Formula  Space group  System  Theory  Remark  Result
orthorhombic TiWMoAl9  Fmm2  Si substituting for Al (next to 8 Al, 1 Mo, 1 Ti and 2 W), substituted fraction x = 1/27  GAM  -  electronic density of states near the Fermi level (within about 0.4 eV) 0.403 states/eV per atom
tetragonal Ag2Cu5(101)  I4/mmm  8.2 Å thin film  HSE12s  -  electronic density of states near the Fermi level (within about 0.2 eV) 0.260 states/eV per atom
orthorhombic SnGeSc4Te8  C222  -  DFT (r2SCAN)  -  formation enthalpy -0.97 eV atom⁻¹
orthorhombic ordered Ba0.75Sr0.25  Cmcm  -  DFT (r2SCAN)  -  formation enthalpy 0.00 eV atom⁻¹
trigonal Zr2Ni3CuGa2  P3m1  Pb substituting for Ga (next to 3 Cu and 3 Ni), substituted fraction x = 1/8  DFT (PBEsol)  -  ΔE_sub 1.42 eV
monoclinic CaMgNbN3  C2  -  DFT (r2SCAN)  doubtful: the cell and its end members may not have kept one structure  energy relative to the composition-weighted average of Ca2NbN3 and Mg2NbN3 in their C2/c forms 76.37 meV/atom
NbVFe2  P4/mmm  -  r2SCAN-L  -  electronic density of states near the Fermi level (within about 0.2 eV) 0.727 states/eV per atom; mean Fermi speed 3.469 10⁵ m/s; spin polarization around the Fermi energy -25.92 %; maximum atom-resolved spin moment 0.455 Bohr magnetons
TiIn2  Cmmm  (010) surface, 13.1 Å film  DFT (r2SCAN)  -  mean nearest-neighbour (NN) spacing 2.947 Å; film thickness (nucleus to nucleus) 11.58 Å; closest atom–atom distance 2.880 Å